{"compound": "Mg2AlSi2", "space_group": "P4/mbm", "method": "r2SCAN", "ε_2^inter(0.5 eV)": 20, "ε_2^inter(0.75 eV)": 11, "ε_2^inter(1 eV)": 18, "ε_2^inter(1.25 eV)": 17, "ε_2^inter(1.5 eV)": 24, "ε_2^inter(2 eV)": 36}
{"compound": "monoclinic K2Au2ThTe4", "space_group": "C2/m, monoclinic", "method": "r²SCAN+rVV10", "n(K 3p) per atom summed over filled states": 6.0, "occupied K 3p band center relative to the valence band maximum [eV]": -14.55, "n(Au 5d) per atom summed over filled states": 9.7, "occupied Au 5d band center relative to the valence band maximum [eV]": -4.17, "n(Th 6d) per atom summed over filled states": 2.5, "n(Th 5f) per atom summed over filled states": 0.6}
{"compound": "rhombohedral Pd20Sb7", "space_group": "R-3, rhombohedral", "method": "r2SCAN", "shear modulus of elasticity [GPa]": 30.1, "Young's modulus [GPa]": 84.7, "Poisson's ratio": 0.41, "crystallographic density D_x [g/cc]": 11.1, "bulk modulus B [GPa]": 153, "A_U": 0.43, "lab value": "density = 11.3 g/cm³ (rhombohedral, X-ray diffraction)"}
{"compound": "monoclinic LiTlMn2Cl6", "space_group": "C2/c, monoclinic", "method": "r²SCAN+U+rVV10", "n(Tl 6s) per atom summed over filled states": 2.0, "occupied Tl 6s band center relative to the valence band maximum [eV]": -2.85, "n(Tl 6p) per atom summed over filled states": 0.8, "n(Mn 3d) per atom summed over filled states": 5.2, "occupied Mn 3d band center relative to the valence band maximum [eV]": -2.85, "n(Cl 3p) per atom summed over filled states": 5.6}
{"compound": "trigonal Sr3Ga2TaO9", "space_group": "P-3m1, trigonal", "method": "r2SCAN", "Fermi-level density of states [per eV per atom]": 0.20}
{"compound": "Sc5HfAs6", "space_group": "C2/m", "method": "r2SCAN", "Drude plasma frequency [eV]": 3.54, "root-mean-square Fermi velocity [×10⁵ m/s]": 7.27, "interconnect figure of merit ρλ [×10⁻¹⁶ Ω m²]": 28.8, "minimum plasma frequency [eV]": 3.47, "ħω_p (max) [eV]": 3.66, "resistivity × MFP along the best axis [×10⁻¹⁶ Ω m²]": 27.1}
{"compound": "C6H18F4O2P2Si", "space_group": "P21/c", "method": "r²SCAN+rVV10", "splitting of the top two valence bands [eV]": 0.00}
{"compound": "NaAg2YF6", "space_group": "C2/m", "method": "r2SCAN", "m_e* [m_e]": 0.58}